Relaxed structures from a DFT study of O on As's site next to Si on Al's site in AlAs (F-43m)

They can include metastable forms, forms that only their symmetry keeps from distorting, and reference structures, such as a clean host or a free molecule. Many lattices were held, and may come from another functional. Learned potentials proposed many of the starting structures, and made any amorphous part.

A supercell with the defect (31 Al, 31 As, 1 O and 1 Si atoms), relaxed in r2SCAN:
64
Lattice="0 0 11.3573 0 11.3574 0 -11.3574 0 0" pbc="T T T"
Al -5.609 0.018 0.04
Al -8.53 2.837 0.017
Al -2.838 2.838 0.024
Al -0.018 5.609 0.041
Al -5.694 5.694 0.044
Al -2.837 8.529 0.017
As -9.933 1.374 1.416
As -9.923 7.052 1.404
As -7.052 9.923 1.404
As -1.374 9.931 1.415
As -4.126 1.398 1.535
As -1.398 4.126 1.535
As -7.084 4.232 1.457
As -4.232 7.084 1.457
Al -11.328 8.48 2.815
Al -8.48 11.328 2.815
Al -5.623 2.827 2.887
Al -8.562 5.61 2.861
Al -2.827 5.623 2.887
Al -5.611 8.562 2.861
Al -2.458 0.134 2.974
Al -0.137 2.457 2.975
O -0.946 0.943 3.776
As -10.061 4.127 4.242
As -7.111 7.111 4.247
As -9.93 9.93 4.219
As -4.128 10.06 4.242
As -7.098 1.42 4.258
As -1.42 7.099 4.258
As -4.258 4.258 4.38
Al -0.138 0.138 5.298
Si -2.764 2.765 5.624
Al -5.628 0.049 5.671
Al -8.539 2.84 5.674
Al -0.049 5.628 5.671
Al -5.712 5.712 5.719
Al -8.529 8.529 5.676
Al -2.841 8.539 5.674
As -10.059 1.408 6.957
As -1.408 10.059 6.956
As -4.269 1.538 7.108
As -7.142 4.274 7.112
As -1.538 4.27 7.108
As -9.97 7.082 7.068
As -4.274 7.143 7.112
As -7.082 9.97 7.068
Al -8.562 0.02 8.443
Al -0.02 8.563 8.443
Al -2.829 0.046 8.466
Al -0.046 2.829 8.466
Al -8.557 5.692 8.531
Al -5.692 8.557 8.531
Al -5.718 2.885 8.56
Al -2.885 5.718 8.56
As -7.116 1.405 9.948
As -1.419 1.42 9.936
As -9.969 4.23 9.921
As -7.097 7.098 9.936
As -1.405 7.116 9.948
As -9.925 9.925 9.887
As -4.229 9.969 9.921
As -4.277 4.277 9.985
Al -8.511 8.511 11.347
Al -11.331 11.331 11.32

A supercell with the defect (31 Al, 31 As, 1 O and 1 Si atoms), relaxed in HSE06:
64
Lattice="0 0 11.3573 0 11.3574 0 -11.3574 0 0" pbc="T T T"
Al -5.608 0.018 0.041
Al -8.529 2.837 0.016
Al -2.839 2.839 0.024
Al -0.018 5.608 0.041
Al -5.695 5.695 0.046
Al -2.837 8.529 0.016
As -9.932 1.374 1.415
As -9.923 7.051 1.403
As -7.051 9.923 1.403
As -1.373 9.932 1.415
As -4.125 1.397 1.536
As -1.397 4.125 1.536
As -7.083 4.23 1.458
As -4.23 7.083 1.458
Al -11.327 8.48 2.816
Al -8.48 11.327 2.815
Al -5.62 2.827 2.89
Al -8.563 5.609 2.862
Al -2.827 5.62 2.89
Al -5.609 8.563 2.861
Al -2.457 0.136 2.975
Al -0.137 2.456 2.975
O -0.946 0.945 3.777
As -10.063 4.126 4.243
As -7.11 7.111 4.246
As -9.931 9.931 4.221
As -4.126 10.062 4.243
As -7.099 1.421 4.257
As -1.42 7.099 4.257
As -4.252 4.252 4.387
Al -0.141 0.14 5.298
Si -2.759 2.76 5.623
Al -5.626 0.052 5.672
Al -8.539 2.84 5.675
Al -0.052 5.625 5.672
Al -5.711 5.711 5.719
Al -8.528 8.528 5.676
Al -2.84 8.539 5.675
As -10.061 1.408 6.956
As -1.408 10.061 6.956
As -4.266 1.544 7.104
As -7.144 4.276 7.112
As -1.544 4.267 7.105
As -9.971 7.082 7.067
As -4.275 7.144 7.112
As -7.082 9.971 7.067
Al -8.564 0.02 8.442
Al -0.02 8.564 8.442
Al -2.83 0.049 8.464
Al -0.049 2.83 8.464
Al -8.558 5.693 8.532
Al -5.693 8.558 8.532
Al -5.719 2.886 8.56
Al -2.886 5.719 8.56
As -7.116 1.404 9.947
As -1.42 1.42 9.936
As -9.97 4.229 9.921
As -7.098 7.098 9.936
As -1.404 7.116 9.947
As -9.925 9.925 9.886
As -4.229 9.97 9.921
As -4.278 4.278 9.986
Al -8.511 8.511 11.347
Al -11.331 11.331 11.319

A supercell with the defect (31 Al, 31 As, 1 O and 1 Si atoms), relaxed in PBEsol:
64
Lattice="0 0 11.3573 0 11.3574 0 -11.3574 0 0" pbc="T T T"
Al -5.609 0.019 0.04
Al -8.528 2.837 0.018
Al -2.838 2.838 0.026
Al -0.019 5.609 0.04
Al -5.696 5.696 0.048
Al -2.837 8.528 0.018
As -9.937 1.378 1.42
As -9.922 7.052 1.403
As -7.052 9.922 1.403
As -1.378 9.936 1.42
As -4.126 1.39 1.536
As -1.39 4.126 1.536
As -7.082 4.23 1.461
As -4.23 7.082 1.461
Al -11.327 8.483 2.817
Al -8.483 11.327 2.817
Al -5.617 2.825 2.888
Al -8.564 5.609 2.863
Al -2.826 5.617 2.888
Al -5.609 8.564 2.863
Al -2.463 0.14 2.981
Al -0.141 2.462 2.981
O -0.951 0.95 3.781
As -10.065 4.127 4.239
As -7.11 7.11 4.244
As -9.933 9.932 4.227
As -4.127 10.065 4.239
As -7.099 1.421 4.257
As -1.421 7.1 4.256
As -4.244 4.244 4.389
Al -0.146 0.145 5.303
Si -2.74 2.742 5.61
Al -5.625 0.052 5.672
Al -8.539 2.842 5.673
Al -0.051 5.626 5.671
Al -5.709 5.709 5.716
Al -8.527 8.527 5.677
Al -2.841 8.539 5.673
As -10.063 1.407 6.953
As -1.407 10.063 6.953
As -4.261 1.545 7.099
As -7.143 4.276 7.111
As -1.544 4.263 7.1
As -9.972 7.081 7.067
As -4.275 7.143 7.111
As -7.081 9.972 7.067
Al -8.567 0.022 8.439
Al -0.022 8.567 8.439
Al -2.83 0.048 8.463
Al -0.048 2.831 8.463
Al -8.559 5.693 8.533
Al -5.693 8.559 8.533
Al -5.718 2.887 8.56
Al -2.887 5.718 8.561
As -7.117 1.401 9.944
As -1.42 1.42 9.937
As -9.97 4.227 9.921
As -7.097 7.097 9.936
As -1.402 7.117 9.944
As -9.925 9.925 9.886
As -4.228 9.97 9.92
As -4.278 4.277 9.988
Al -8.513 8.513 11.347
Al -11.332 11.332 11.321

A supercell with the defect (31 Al, 31 As, 1 O and 1 Si atoms), relaxed in RPBE:
64
Lattice="0 0 11.3573 0 11.3574 0 -11.3574 0 0" pbc="T T T"
Al -5.61 0.02 0.04
Al -8.525 2.839 0.014
Al -2.838 2.838 0.026
Al -0.02 5.609 0.04
Al -5.697 5.697 0.048
Al -2.839 8.525 0.014
As -9.932 1.381 1.416
As -9.922 7.052 1.403
As -7.052 9.922 1.404
As -1.38 9.932 1.415
As -4.128 1.391 1.535
As -1.391 4.128 1.536
As -7.082 4.23 1.461
As -4.23 7.082 1.461
Al -11.328 8.483 2.817
Al -8.484 11.328 2.817
Al -5.618 2.827 2.889
Al -8.564 5.609 2.864
Al -2.827 5.617 2.889
Al -5.609 8.564 2.864
Al -2.47 0.136 2.975
Al -0.137 2.469 2.976
O -0.952 0.951 3.78
As -10.064 4.13 4.24
As -7.108 7.109 4.243
As -9.93 9.93 4.23
As -4.13 10.064 4.24
As -7.1 1.421 4.257
As -1.421 7.1 4.257
As -4.242 4.242 4.389
Al -0.143 0.143 5.31
Si -2.733 2.734 5.602
Al -5.627 0.052 5.673
Al -8.54 2.842 5.674
Al -0.052 5.627 5.673
Al -5.708 5.708 5.717
Al -8.525 8.525 5.679
Al -2.842 8.539 5.674
As -10.062 1.407 6.957
As -1.407 10.062 6.958
As -4.26 1.544 7.097
As -7.144 4.275 7.112
As -1.544 4.261 7.098
As -9.972 7.081 7.068
As -4.276 7.144 7.112
As -7.081 9.973 7.068
Al -8.566 0.023 8.44
Al -0.023 8.566 8.44
Al -2.832 0.049 8.464
Al -0.048 2.832 8.464
Al -8.559 5.694 8.533
Al -5.694 8.559 8.533
Al -5.716 2.886 8.559
Al -2.887 5.717 8.559
As -7.115 1.401 9.943
As -1.42 1.42 9.937
As -9.97 4.228 9.921
As -7.098 7.098 9.937
As -1.401 7.115 9.943
As -9.925 9.925 9.886
As -4.228 9.97 9.921
As -4.277 4.277 9.989
Al -8.513 8.513 11.348
Al -11.332 11.332 11.321
